Calculated properties

Within ωB97M-V//r2SCAN+rVV10, (cyclopentadienyl)tris(dimethylamido)hafnium adsorbed on H-terminated Si(110) (one H per top-layer Si atom) (A = 1.25 nm² per cell) (remark: not checked against measurements) is found to have an adsorption energy for molecular (undissociated) adsorption, negative if favorable of -0.74 eV.

The reaction Rh(acac)3 → C15H20O6Rh* + H* (by C-H scission; Rh(acac)3 = tris(acetylacetonato)rhodium) on bare Cu(111) (1.48 nm² cell) was studied in r2SCAN+rVV10 (remark: this method missed its lab check on barriers), where its energy of the transition state with respect to the separated reactants equals -0.32 eV.

The reaction O-H* + HfCl4 → O-HfCl3* + HCl at a full inhibitor layer of butanethiol (bound by BuSH + OH* → C4H9S* + H2O; 5.5 per nm²), less one molecule per cell, on hydroxylated wurtzite ZnO(0001) (5.6 bridging OH/nm²) (A = 1.44 nm² per cell) was studied in r2SCAN+rVV10 (remark: not checked against measurements; from a constrained structure, not a true saddle; the polar slab has an unscreened field; the top may be a constrained point on the way into the layer), where its energy of the transition state with respect to the separated reactants equals -0.20 eV and its transition-state energy difference between the inhibited and uninhibited surfaces (inhibited − uninhibited, each at its best site) equals 2.66 eV.

The reaction [C2H4S2]H* + Hf(NMe2)4 → [C2H4S2]Hf(NMe2)3* + HNMe2 (Hf(NMe2)4 = tetrakis(dimethylamido)hafnium) at a full inhibitor layer of 1,2-ethanedithiol (bound by ethanedithiol + OH* → C2H5S2* + H2O; 3.3 per nm²) on amorphous HfO2 with 6.7 OH per nm² (1.19 nm² cell, gas at 10 Pa) was studied in transition-state theory on ωB97M-V//r2SCAN+rVV10 (remark: not checked against measurements; one patch of a glass that a learned potential made; with estimated vibrations), where its Arrhenius activation energy Ea with the adsorbed state as initial state, T = 250 °C equals 0.53 eV, its log10 of the rate constant from the adsorbed state in s⁻¹ at 250 °C equals 8.0, its log10 of the reverse rate constant in s⁻¹ at 250 °C equals 6.0, its lg(k_des/s⁻¹) for gaseous product desorption, T = 250 °C equals 12.9 and its log10 of the reactive uptake coefficient at 250 °C equals -3.4.